compound & space group & theory & result \\
\hline
TiRu2RhAl2 & Cmmm & HSE & energy of formation -1.1 eV/atom \\
ordered Mg0.5Cd0.5SnP2 & I-4 & HISS & mean electron mass 0.15 m_e \\